First-principles data

| Compound | Symmetry | System | Functional | Remark | Heat of formation [eV atom⁻¹] |
|---|---|---|---|---|---|
| CaPbBi$_2$As$_2$O$_{12}$ | C2 | - | MACE-MPA-0 (machine-learned potential) | - | -1.5 |
| Y2Ni2Al3Ga | Cm | - | DFT-PBEsol | - | -0.7 |
| Ca4Mg | I4/m | - | hybrid DFT (HSE06) | doubtful: it includes the strain energy of another functional's geometry | 0.0 |
| Sc$_2$Ga$_3$AlN$_6$ | Cmmm | - | TM | doubtful: it includes the strain energy of another functional's geometry | -0.9 |
| CoNi$_3$Cu$_6$ | C2 | - | DFT (r2SCAN) | - | 0.1 |
| CuAgHgSnS$_2$Se$_2$ | P1 | - | DFT (LDA) | doubtful: it includes the strain energy of another functional's geometry | -0.3 |
| Rb$_2$Cu$_2$HfTe$_4$ | C2/m | - | r2SCAN+SOC | doubtful: it includes the strain energy of another functional's geometry | -0.8 |
| AuCu$_4$ | I4/mmm | - | r2SCAN+D4 | doubtful: it includes the strain energy of another functional's geometry | 0.0 |
| Ti$_4$VN$_4$ | I4/m | - | SevenNet-l3i5 (machine-learned potential) | - | -1.6 |
| Ti$_5$V$_3$O$_{16}$ | P1 | - | hybrid DFT (HSE06) | doubtful: it includes the strain energy of another functional's geometry | -3.0 |
| Mg$_3$S$_2$Se | Cm | - | PET-MAD-S 1.6 (machine-learned potential) | - | -1.6 |
| Mg$_2$LaZn$_4$ | I4/mmm | - | DFT-PBEsol | - | -0.2 |
| ordered NiTe$_{0.5}$Se$_{1.5}$ | C2/m | - | rev-vdW-DF2 | - | -0.3 |
| CaMg$_5$Ag$_2$ | Immm | - | DFT-PBEsol | - | -0.2 |
| AuInSb | F$\bar{4}$3m | - | DFT-PBEsol | - | -0.1 |
| RuCo$_5$Cu$_2$ | P$\bar{6}$m2 | - | PET-OMat-S (machine-learned potential) | - | 0.1 |
| SrNi3Ge2 | P63/mmc | - | DFT-PBEsol | - | -0.5 |
| PdPt$_2$Sb$_2$ | R$\bar{3}$m | - | SG4 | doubtful: it includes the strain energy of another functional's geometry | -0.4 |
| YIrZn | Cmcm | - | DFT-PBEsol | - | -0.6 |
| CsNaCuP | P2$_1$/m | - | DFT (LDA) | - | -0.3 |
| Sc$_3$Ir$_2$Ga$_4$ | C2/m | - | r2SCAN+SOC | doubtful: it includes the strain energy of another functional's geometry | -0.9 |
| InSb$_2$Te$_4$ | R$\bar{3}$m | atomically thin sheet, 1L | MACE-MPA-0 (machine-learned potential) | doubtful: it includes the strain energy of another functional's geometry | -0.2 |
| CuAgZnSiS$_2$Te$_2$ | C2 | - | N12 | - | -0.2 |
| Hf$_2$MoSi$_2$ | P4/mbm | - | DFT (r2SCAN) | - | -0.8 |
| ordered Nb$_2$WSi$_{1.5}$Ge$_{0.5}$ | Amm2 | - | DFT (LDA) | - | -0.5 |
| Ca$_8$Zn$_6$CdIn | Cmmm | - | WC | doubtful: it includes the strain energy of another functional's geometry | -0.2 |
| Y$_3$Cu$_2$Al | P4/mmm | - | DFT-PBEsol | - | -0.3 |
| beta-Mn$_3$Al$_9$Si | - | - | AM05 | doubtful: it includes the strain energy of another functional's geometry | -0.3 |
| Sr7Ca3 | C2/m | - | DFT-PBEsol | - | 0.0 |
| Ti$_3$MoCo$_2$Si$_2$Ge | Pm | - | BEEF-vdW | - | -0.7 |
| Zr$_2$TaSeS$_4$Te | Cm | - | r2SCAN+D3(BJ) | - | -1.4 |
| SrGa$_6$ | P4/mmm | - | hybrid DFT (HSE06) | doubtful: it includes the strain energy of another functional's geometry | -0.3 |